Calculated properties

At the PBE0-D3(BJ) level, the gas-phase reaction ScCp2Et → ScCp2 + Et shows a Sc-C bond distance to the departing ligand in the reactant complex of 2.206 Å, a total bond order to the leaving ligand (Wiberg-Mayer analysis) of 0.70, a relaxed stretching force constant of the bond being broken of 153 N/m, a Bader fragment charge of the leaving ligand before dissociation of -0.57 e and a non-ZPE-corrected dissociation energy to fragments in their unrelaxed geometries of 301 kJ mol⁻¹.